Within PBEsol + Landauer transport, the Σ17 (410)[001] symmetric tilt grain boundary in CsCl-type RuAl (remark: the same calculation in r2SCAN missed its lab check on pure metals' clean boundaries; a lower structure may exist) is found to have a resistance-area product of 1.01 fΩ m², an average reflection probability R of 56.7 % and a ballistic Landauer conductance per unit area of 0.5625 ×10¹⁵ S/m².

an Pd(111) substrate with a pseudomorphic Co coating was studied in PBEsol (remark: the same calculation in r2SCAN+rVV10 missed its lab check on wetting), where its incremental formation energy per atom of layer 1 vs. unstrained bulk metal (negative values indicate wetting) equals 0.59 eV, its per-atom energy of added monolayer 2 with the unstrained bulk metal as zero equals 0.09 eV, its per-atom energy of added monolayer 3 with the unstrained bulk metal as zero equals 0.35 eV, its change in surface energy on adding the first monolayer, relative to the bulk metal equals 1.46 J m⁻², its E$_{b}$ per atom at 1 ML vs. free atoms (positive = bound) equals 5.22 eV and its subsurface burial energy of the first monolayer, per atom (negative if burial is favored) equals -0.55 eV.

The reaction hexyne → C6H10* (in which its C bonds to the surface's N; hexyne = 3-hexyne) on clean (100) surface of TiN (supercell area 1.16 nm², p$_{gas}$ = 10 Pa) was studied in transition-state theory on optB88-vdW//r2SCAN+rVV10 (remark: r2SCAN+rVV10 missed its lab check on sticking probabilities; the product can fall back, so it assumes a further step that takes 1 s; with estimated vibrations), where its log10 of the site-normalized net reaction rate in s⁻¹ at 150 °C, with competing channels neglected equals -3.9, its log10 of the site-normalized net reaction rate in s⁻¹ at 250 °C, with competing channels neglected equals -5.7, its log10 of the site-normalized net reaction rate in s⁻¹ at 350 °C, with competing channels neglected equals -6.9 and its log10 of the site-normalized net reaction rate in s⁻¹ at 450 °C, with competing channels neglected equals -7.7.

Within HSE06 (partly with r2SCAN force constants) + T-matrix and Boltzmann transport, the point defect Ba$_\text{C}$ in cubic diamond (carbon) (charge state 0, 1×10²⁰ defects per cm³) (remark: the same calculation in r2SCAN missed its lab check; from a small supercell, whose images affect the defect strongly) is found to have a lattice thermal conductivity at 300 K with defect scattering from the mass difference only of 549 W/(m·K) and a lattice thermal conductivity at 300 K with defect scattering from force-constant changes only of 871 W/(m·K).